Simulation summary

At the r²SCAN+rVV10 with HSE06 band edges level, a Cd atom occupying a W lattice site (CdW) in 2H-tungsten diselenide (using elemental reference phases for the atomic chemical potentials) (remark: not checked against measurements) shows an E_form (E_F at midgap) of 4.21 eV and a defect charge state q (E_F at midgap) of -1 e. According to rev-vdW-DF2 with HSE06 band edges, a vanadium atom occupying a Zr lattice site in polar orthorhombic zirconia (using elemental reference phases for the atomic chemical potentials) (remark: not checked against measurements) has an E_form (E_F at midgap) of 4.24 eV and a defect charge state q (E_F at midgap) of 0.00 e.